Calculated properties

We ran DFT-r2SCAN on SrPd3Pt2 in P6/mmm and found that its unscreened Drude ħω_p is 4.77 eV, its minimum Drude plasma frequency over polarization directions is 3.89 eV, its lowest bulk plasmon energy is 7.58 eV, its −ε1/ε2 at 633 nm is 0.39, its percentage of solar radiation absorbed by an opaque slab is 35 % and its VLT (10 nm film) is 23 %. We ran r2SCAN+rVV10 on Ra6Te5S in #12 and found that its Ra–S nearest-neighbor distance is 3.41 Å and its Ra–Te nearest-neighbor distance is 3.54 Å.